Within r²SCAN on HSE06 geometries, the V<sub>O</sub>–V<sub>O</sub> center in α-aluminum oxide (charge +1, spin 1/2, about Ci symmetry, nucleus: Al with 4 O at 1.85 to 1.97 Å, 3.27 Å from the atom with the most spin, mean of 2 alike) (remark: the isotropic part lacks core polarization) is found to have an isotropic ²⁷Al hyperfine coupling a of -106 MHz and an axial ²⁷Al hyperfine coupling b (A∥ = a + 2b) of 10.8 MHz.
Within PBEsol on HSE06 geometries, interstitial H next to interstitial N in wurtzite AlN (space group P63mc) (charge -1, spin 1/2, about Cs symmetry, nucleus: Al with 5 N at 1.92 to 1.99 Å, 1.94 Å from the atom with the most spin, mean of 2 alike) (remark: this charge is never the stable one; the isotropic part lacks core polarization) is found to have an isotropic ²⁷Al hyperfine coupling a of -17.7 MHz and an axial ²⁷Al hyperfine coupling b (A∥ = a + 2b) of 2.10 MHz.